Simulation summary

1. RbGeH in P21/m, No. 11: r2SCAN+rVV10 mean Bader basin volume V_Bader of Rb 30.6 Å³, mean Bader basin volume V_Bader of Ge 33.5 Å³, mean Bader basin volume V_Bader of H 9.7 Å³
2. Al2Zr3 in P4/mbm, No. 127: r2SCAN mean Bader basin volume V_Bader of Zr 19.1 Å³, mean Bader basin volume V_Bader of Al 22.8 Å³
3. Sn2La5NTe in P4/mmm, No. 123: r2SCAN+rVV10 mean Bader basin volume V_Bader of La 25.1 Å³, mean Bader basin volume V_Bader of Sn 46.5 Å³, mean Bader basin volume V_Bader of N 14.5 Å³, mean Bader basin volume V_Bader of Te 48.4 Å³
4. Zn3PdBa2Ge4 in P-4m2, No. 115: r2SCAN mean Bader basin volume V_Bader of Ba 25.3 Å³, mean Bader basin volume V_Bader of Pd 21.6 Å³, mean Bader basin volume V_Bader of Zn 16.9 Å³, mean Bader basin volume V_Bader of Ge 23.1 Å³
5. La4SrAs5 in Immm, No. 71: r2SCAN+rVV10 mean Bader basin volume V_Bader of Sr 19.6 Å³, mean Bader basin volume V_Bader of La 23.2 Å³, mean Bader basin volume V_Bader of As 37.0 Å³
6. Mn5Y12C15 in P-62m, No. 189: r2SCAN mean Bader basin volume V_Bader of Y 14.9 Å³, mean Bader basin volume V_Bader of Mn 15.2 Å³, mean Bader basin volume V_Bader of C 15.3 Å³
7. InMo3Se3 in P63/m: r2SCAN mean Bader basin volume V_Bader of In 28.3 Å³, mean Bader basin volume V_Bader of Mo 14.5 Å³, mean Bader basin volume V_Bader of Se 29.2 Å³
8. Sn2Ir2Ce in P4/nmm, No. 129: r2SCAN mean Bader basin volume V_Bader of Ce 21.4 Å³, mean Bader basin volume V_Bader of Ir 24.8 Å³, mean Bader basin volume V_Bader of Sn 18.6 Å³
9. InSc4C2As in P-6m2, No. 187: r2SCAN mean Bader basin volume V_Bader of Sc 10.7 Å³, mean Bader basin volume V_Bader of In 34.2 Å³, mean Bader basin volume V_Bader of C 18.0 Å³, mean Bader basin volume V_Bader of As 26.6 Å³
10. Eu3P3N7 in P2/c: r2SCAN mean Bader basin volume V_Bader of Eu 18.7 Å³, mean Bader basin volume V_Bader of P 3.4 Å³, mean Bader basin volume V_Bader of N 15.1 Å³
11. Ag2SrF4 in Cmmm, No. 65: r2SCAN mean Bader basin volume V_Bader of Ag 17.9 Å³, mean Bader basin volume V_Bader of Sr 16.0 Å³, mean Bader basin volume V_Bader of F 13.2 Å³
12. IrLa2NaO6 in P21/c, No. 14: r2SCAN mean Bader basin volume V_Bader of Na 7.0 Å³, mean Bader basin volume V_Bader of La 18.2 Å³, mean Bader basin volume V_Bader of Ir 11.1 Å³, mean Bader basin volume V_Bader of O 13.2 Å³
13. SrIn2SnBr6 in R3: r2SCAN+rVV10 mean Bader basin volume V_Bader of Sr 20.0 Å³, mean Bader basin volume V_Bader of In 35.0 Å³, mean Bader basin volume V_Bader of Sn 25.0 Å³, mean Bader basin volume V_Bader of Br 41.0 Å³
14. Ni4SiB in Pnma, No. 62: r2SCAN mean Bader basin volume V_Bader of Ni 10.1 Å³, mean Bader basin volume V_Bader of Si 10.5 Å³, mean Bader basin volume V_Bader of B 7.2 Å³
15. Y2CF in P2/m, No. 10: r2SCAN mean Bader basin volume V_Bader of Y 18.7 Å³, mean Bader basin volume V_Bader of C 21.2 Å³, mean Bader basin volume V_Bader of F 13.7 Å³
16. Pd8Sb2P in C2/m, No. 12: r2SCAN mean Bader basin volume V_Bader of Pd 16.3 Å³, mean Bader basin volume V_Bader of Sb 17.3 Å³, mean Bader basin volume V_Bader of P 12.5 Å³
17. Cr2ZnGeO6 in R3, No. 146: r2SCAN+U mean Bader basin volume V_Bader of Zn 8.9 Å³, mean Bader basin volume V_Bader of Cr 7.7 Å³, mean Bader basin volume V_Bader of Ge 6.3 Å³, mean Bader basin volume V_Bader of O 11.2 Å³
18. Cr3Ni12Zn in P4/mmm: r2SCAN mean Bader basin volume V_Bader of Cr 9.7 Å³, mean Bader basin volume V_Bader of Ni 11.3 Å³, mean Bader basin volume V_Bader of Zn 10.4 Å³
19. Bi2CuHf6 in P-62m, No. 189: r2SCAN mean Bader basin volume V_Bader of Hf 18.7 Å³, mean Bader basin volume V_Bader of Cu 19.9 Å³, mean Bader basin volume V_Bader of Bi 31.1 Å³
20. GaCu2Pt8 in C2/m, No. 12: r2SCAN mean Bader basin volume V_Bader of Pt 16.2 Å³, mean Bader basin volume V_Bader of Cu 10.2 Å³, mean Bader basin volume V_Bader of Ga 10.1 Å³
21. C16H13NO3 in P-1, No. 2: r2SCAN+rVV10 mean Bader basin volume V_Bader of C 9.4 Å³, mean Bader basin volume V_Bader of H 6.1 Å³, mean Bader basin volume V_Bader of O 16.1 Å³, mean Bader basin volume V_Bader of N 16.0 Å³
22. Sr5As4 in Cmce, No. 64: r2SCAN+rVV10 mean Bader basin volume V_Bader of Sr 20.6 Å³, mean Bader basin volume V_Bader of As 40.7 Å³
23. ScSrP in P4/nmm, No. 129: r2SCAN+rVV10 mean Bader basin volume V_Bader of Sr 33.3 Å³, mean Bader basin volume V_Bader of Sc 12.8 Å³, mean Bader basin volume V_Bader of P 38.9 Å³
24. Ti2CBi in P63/mmc, No. 194: r2SCAN mean Bader basin volume V_Bader of Ti 10.2 Å³, mean Bader basin volume V_Bader of C 14.8 Å³, mean Bader basin volume V_Bader of Bi 28.4 Å³
25. MgCo5P8O28 in P-1, No. 2: r2SCAN+U mean Bader basin volume V_Bader of Mg 4.8 Å³, mean Bader basin volume V_Bader of Co 9.5 Å³, mean Bader basin volume V_Bader of P 2.9 Å³, mean Bader basin volume V_Bader of O 16.1 Å³
26. Sr4RaSe5 in C2/m, No. 12: r2SCAN+rVV10 mean Bader basin volume V_Bader of Ra 31.1 Å³, mean Bader basin volume V_Bader of Sr 20.0 Å³, mean Bader basin volume V_Bader of Se 42.2 Å³
27. Zn2PtMn in I4/mmm, No. 139: r2SCAN mean Bader basin volume V_Bader of Mn 11.2 Å³, mean Bader basin volume V_Bader of Pt 21.0 Å³, mean Bader basin volume V_Bader of Zn 12.3 Å³
28. ScY2Te3 in Immm, No. 71: r2SCAN+rVV10 mean Bader basin volume V_Bader of Y 17.1 Å³, mean Bader basin volume V_Bader of Sc 13.1 Å³, mean Bader basin volume V_Bader of Te 39.7 Å³
29. Ti4SrO8 in P-1, No. 2: r2SCAN+U mean Bader basin volume V_Bader of Sr 19.4 Å³, mean Bader basin volume V_Bader of Ti 7.8 Å³, mean Bader basin volume V_Bader of O 15.7 Å³
30. Bi2ZnCoO6 in R3: r2SCAN+U mean Bader basin volume V_Bader of Bi 16.6 Å³, mean Bader basin volume V_Bader of Zn 8.7 Å³, mean Bader basin volume V_Bader of Co 7.2 Å³, mean Bader basin volume V_Bader of O 11.6 Å³
31. ZnFe2Se4O12 in Pc, No. 7: r2SCAN+U mean Bader basin volume V_Bader of Zn 10.7 Å³, mean Bader basin volume V_Bader of Fe 7.7 Å³, mean Bader basin volume V_Bader of Se 15.4 Å³, mean Bader basin volume V_Bader of O 14.9 Å³
32. NiEr3Si3 in C2/m, No. 12: r2SCAN mean Bader basin volume V_Bader of Er 16.3 Å³, mean Bader basin volume V_Bader of Ni 15.9 Å³, mean Bader basin volume V_Bader of Si 22.6 Å³